At the PET-OMat-S (machine-learned potential) level, ordered CuS0.8Se0.2 in R3m shows an elastic stiffness c44 of 13.46 GPa.

According to SevenNet-0 (machine-learned potential), Ge7C in P3m1 (remark: doubtful: it relaxed to a cell whose proportions differ from the given one's by over 8%) has an elastic stiffness c44 of 21.85 GPa.

According to PBE+SOC, ordered Ba0.25Sr0.75 in Fm-3m has an elastic stiffness c44 of 12.01 GPa and a νH of 0.282.

At the PET-OMat-S (machine-learned potential) level, barium iron tin oxide (BaFe2SnO6) in P4/mmm shows an elastic stiffness c44 of 67.21 GPa and a νH of 0.335.

At the bond-order (force field) level, Cd6Se5Te in R3 shows an elastic stiffness c44 of 15.04 GPa, a νH of 0.339, a longitudinal wave speed cL in a polycrystal of 3.326 km/s, a transverse sound velocity vt of the polycrystalline aggregate of 1.642 km/s and a θD^el of 179.7 K.

According to PET-OMAD-S (machine-learned potential), indium aluminum antimonide (InAl2Sb3) in I-4m2 has an elastic stiffness c44 of 31.92 GPa, a νH of 0.274, a HV (empirical estimate) of 3.774 GPa, a longitudinal wave speed cL in a polycrystal of 4.090 km/s, a transverse sound velocity vt of the polycrystalline aggregate of 2.283 km/s and a θD^el of 241.3 K.

At the PET-MAD-S 1.6 (machine-learned potential) level, YPd2Si2 in I4/mmm shows an elastic stiffness c44 of 77.17 GPa, a νH of 0.308, a longitudinal wave speed cL in a polycrystal of 5.399 km/s, a transverse sound velocity vt of the polycrystalline aggregate of 2.845 km/s and a θD^el of 368.8 K.

According to EAM (force field), Co3PdPt3 in R3 has an elastic stiffness c44 of 57.58 GPa.

According to PET-OMat-S (machine-learned potential), Nb2Ge in P-3m1 has an elastic stiffness c44 of 46.25 GPa, a νH of 0.408, a longitudinal wave speed cL in a polycrystal of 4.970 km/s, a transverse sound velocity vt of the polycrystalline aggregate of 1.961 km/s and a θD^el of 250.2 K.

According to rigid-ion Morse (force field), Mg2TiGeO6 in R3 has an elastic stiffness c44 of 59.88 GPa, a νH of 0.292, a longitudinal wave speed cL in a polycrystal of 8.190 km/s, a transverse sound velocity vt of the polycrystalline aggregate of 4.437 km/s and a θD^el of 678.8 K.

At the MACE-MPA-0 (machine-learned potential) level, ordered Hg0.5Zn0.5S in P3m1 shows an elastic stiffness c44 of 18.42 GPa, a νH of 0.336, a longitudinal wave speed cL in a polycrystal of 3.798 km/s, a transverse sound velocity vt of the polycrystalline aggregate of 1.887 km/s and a θD^el of 220.4 K.

According to DFT (LDA), LiRhGa2 intermetallic in Fm-3m has an elastic stiffness c44 of 89.89 GPa and a νH of 0.357.

According to PET-MAD-S 1.6 (machine-learned potential), HfSi3C2Ge2 in P3m1 has an elastic stiffness c44 of 20.93 GPa.

At the MACE-MPA-0 (machine-learned potential) level, MgZnSi2O6 in R3 shows an elastic stiffness c44 of 55.93 GPa, a νH of 0.285, a longitudinal wave speed cL in a polycrystal of 8.252 km/s, a transverse sound velocity vt of the polycrystalline aggregate of 4.524 km/s and a θD^el of 717.1 K.

According to PET-OMat-S+D3(BJ) (machine-learned potential), hafnium zirconium tin sulfide (HfZrSnS6) in P3m1 has an elastic stiffness c44 of 12.48 GPa and a νH of 0.233.

At the SevenNet-0 (machine-learned potential) level, indium scandium oxide (InScO3) in R32 shows an elastic stiffness c44 of 61.29 GPa.